Computed values

Ag3Mn(PO4)2 (P-1)
functional: r²SCAN+U
average manganese spin moment with its induced spin polarisation included: 4 μB

NaY2IrO6 (P21/c)
functional: r²SCAN
average iridium spin moment with its induced spin polarisation included: 2 μB

Ba3EuBr4F4 (P4mm)
functional: r²SCAN+U
average europium spin moment with its induced spin polarisation included: 6.98 μB

TiVAt6 (P-31m)
functional: r²SCAN
average vanadium spin moment with its induced spin polarisation included: 2.82 μB

CaFe2Si3 (Cmcm)
functional: r²SCAN
average iron spin moment with its induced spin polarisation included: 1.31 μB

Cs3Mo2Br9 (P63/mmc)
functional: r²SCAN+U+rVV10
average molybdenum spin moment with its induced spin polarisation included: 3 μB

CoRhF6 (C2)
functional: r²SCAN+U
average cobalt spin moment with its induced spin polarisation included: 3 μB
average rhodium spin moment with its induced spin polarisation included: 1 μB

dicobalt nitride (Pnnm)
functional: r²SCAN
remark: With all its spins parallel, the crystal lies 28 meV per spin above this order in r2SCAN, which is far less than in the model. So its spins don't follow the model, and none of these values can be relied on
average cobalt spin moment with its induced spin polarisation included: 1.04 μB

Mg4W2O9 (C2/c)
functional: r²SCAN+U
average tungsten spin moment with its induced spin polarisation included: 1 μB

La2GdSbO7 (Imma)
functional: r²SCAN
average gadolinium spin moment with its induced spin polarisation included: 7 μB

A-site-ordered perovskite LaCu3Ru4O12
functional: r²SCAN
average copper spin moment with its induced spin polarisation included: 0.54 μB
average ruthenium spin moment with its induced spin polarisation included: 1.4 μB

Rb2BaOs2O7 (I4/mmm)
functional: r²SCAN
average osmium spin moment with its induced spin polarisation included: 2.38 μB